(426̄1) TB in WC-type TaN by RPBE (remark: not checked against measurements) => work of separation (W_sep) 2.93 J/m^2
Mo-terminated A15 Mo3Si(001) / 7 F atoms per nm² / Mo2Si-terminated A15 Mo3Si(001) junction, written bottom/top, parallel close-packed rows by DFT (r2SCAN) (remark: this method missed its lab check; an idealized interface; a lower structure may exist) => work of separation W_sep at the weakest plane 2.24 J/m^2